crystal & space group & case & theory & formation energy [eV] \\
\hline
Rb2AgTaS4 & #70 & neutral Ag vacancy, silver-rich environment & r2SCAN+rVV10 & 1.57 \\